Simulation summary

| formula | space group | case | theory | remark | surface energy [J/m2] |
|---|---|---|---|---|---|
| orthorhombic TiTaSi4 | Amm2, No. 38 | (010) surface plane, film 5.3 angstroms in thickness | DFT (PBEsol) | - | 2.16 |
| Li2TaNbO6 | Amm2 | (010) surface, 6.6 Å film | DFT (PBEsol) | - | 0.15 |
| tetragonal In2GaAs3 | I-4m2, No. 119 | (100) surface plane, film 4.2 angstroms in thickness | PBE+D3(BJ) | doubtful: it includes the strain energy of another functional's geometry | 0.58 |
| ilmenite-type ZnGeO3 | R-3, No. 148 | (11-20) surface plane, film 10.1 angstroms in thickness | PET-MAD-S 1.6 (machine-learned potential) | - | 1.41 |
| pyrite FeS2 | Pa-3 | (001) surface, 5.3 Å film | DFT (PBEsol) | doubtful | 1.34 |
| TaNbAsP | Pc | (010) surface, 14.5 Å film | optB88-vdW | doubtful: it includes the strain energy of another functional's geometry | 2.08 |
| monoclinic Hf2V2CN3 | C2/m, No. 12 | (010) surface plane, film 4.6 angstroms in thickness | DFT (PBEsol) | - | 2.89 |
| monoclinic CoCu3 | C2/c, No. 15 | (001) surface plane, film 3.5 angstroms in thickness | DFT (PBEsol) | - | 2.09 |
| tetragonal Ti2Ag | I4/mmm, No. 139 | (110) surface plane, film 12.1 angstroms in thickness | PET-OMAD-S (machine-learned potential) | - | 1.85 |
| tetragonal SrC2 | I4/mmm, No. 139 | (110) surface plane, film 8.7 angstroms in thickness | DFT (PBEsol) | doubtful: it includes the strain energy of another functional's geometry | 0.40 |
| orthorhombic FeCoNi2 | Pmmm, No. 47 | (110) surface plane, film 6.0 angstroms in thickness | EAM (force field) | - | 1.72 |
| trigonal Ru2Ni2SiGe | P3m1, No. 156 | (11-20) surface plane, film 8.2 angstroms in thickness | DFT (PBE) | - | 1.55 |